Calculated properties

When the reaction [C4H9S]* + SiH(NMe2)3 → NMe2* + [C4H9S]SiH(NMe2)2 (SiH(NMe2)3 = tris(dimethylamino)silane) at a full inhibitor layer of butanethiol (bound by BuSH → C4H9S* + ½ H2; 6.1 per nm²), less one molecule per cell, on bare Cu(111) surface (1.48 nm² surface unit cell, gas-phase pressure of 10 Pa) is calculated with transition-state theory on rev-vdW-DF2//r2SCAN+rVV10 (remark: not checked against measurements; from a constrained structure, not a true saddle; the final products' energy is unknown; with estimated vibrations), the log10 of the net rate per site in s⁻¹ at 150 °C, ignoring competing reactions is -40.5, the log10 of the net rate per site in s⁻¹ at 250 °C, ignoring competing reactions is -33.2 and the log10 of the net rate per site in s⁻¹ at 350 °C, ignoring competing reactions is -28.2.
We ran transition-state theory on optB88-vdW//r2SCAN+rVV10 on the reaction Mo(NMe2)4 → Mo(NMe2)3* + NMe2* (Mo(NMe2)4 = tetrakis(dimethylamido)molybdenum) at a full inhibitor layer of butanethiol (bound by BuSH → C4H9S* + ½ H2; 6.1 per nm²) on bare W(110) surface (1.48 nm² surface unit cell, gas-phase pressure of 10 Pa) (remark: not checked against measurements; a surface atom is drawn up, over an unknown barrier; from a constrained structure, not a true saddle; the final products' energy is unknown; with estimated vibrations) and found that its log10 of the net rate per site in s⁻¹ at 150 °C, ignoring competing reactions is -105.1, its log10 of the net rate per site in s⁻¹ at 250 °C, ignoring competing reactions is -86.2 and its log10 of the net rate per site in s⁻¹ at 350 °C, ignoring competing reactions is -73.4.
When the reaction Mo(PhEt)2 → Mo(PhEt)* + PhEt (Mo(PhEt)2 = bis(ethylbenzene)molybdenum) on a-HfO2 (6.7 OH/nm²) (1.19 nm² surface unit cell, gas-phase pressure of 10 Pa) is calculated with transition-state theory on rev-vdW-DF2//r2SCAN+rVV10 (remark: this method missed its lab check on sticking probabilities; a lower path may exist; an approximate top, which may be no true saddle; crowded by its periodic images; its electronic state is in doubt; one patch of a glass that a learned potential made; the saddle covers only part of the step; with estimated vibrations), the log10 of the net rate per site in s⁻¹ at 150 °C, ignoring competing reactions is -15.3, the log10 of the net rate per site in s⁻¹ at 250 °C, ignoring competing reactions is -12.8, the log10 of the net rate per site in s⁻¹ at 350 °C, ignoring competing reactions is -11.0 and the log10 of the net rate per site in s⁻¹ at 450 °C, ignoring competing reactions is -9.8.
When the reaction Co(CO)3(NO) → Co(CO)2(NO)* + CO at a full inhibitor layer of (dimethylamino)trimethylsilane (bound by SiMe3(NMe2) + H* → SiC3H9* + C2H7N; 2.8 per nm²), less one molecule per cell, on amorphous SiO2 with 4.1 OH per nm² (1.45 nm² cell, gas at 10 Pa) is calculated with transition-state theory on HSE06-D3(BJ)//r2SCAN+rVV10 (remark: not checked against measurements; from a constrained structure, not a true saddle; its electronic state is in doubt; one patch of a glass that a learned potential made; the slab has a lower form; with estimated vibrations), the log10 of the net rate per site in s⁻¹ at 150 °C, ignoring competing reactions is -9.3, the log10 of the net rate per site in s⁻¹ at 250 °C, ignoring competing reactions is -7.4 and the log10 of the net rate per site in s⁻¹ at 350 °C, ignoring competing reactions is -6.1.
When the reaction Si2Cl6 → SiCl3* + SiCl3* at a full inhibitor layer of aniline (bound by aniline → C6H6N* + ½ H2; 4.5 per nm²) on bare TiN(100) surface (1.78 nm² surface unit cell, gas-phase pressure of 10 Pa) is calculated with transition-state theory on r2SCAN+rVV10 (remark: not checked against measurements; a higher saddle may lie on the way; a product has no bond to the surface, and might desorb; its electronic state is in doubt; other bonds change too; the inhibitors move aside, over an unknown barrier; the product can fall back, so it assumes a further step that takes 1 s; with estimated vibrations), the log10 of the net rate per site in s⁻¹ at 250 °C, ignoring competing reactions is -37.8, the log10 of the net rate per site in s⁻¹ at 400 °C, ignoring competing reactions is -32.5 and the log10 of the net rate per site in s⁻¹ at 550 °C, ignoring competing reactions is -29.1.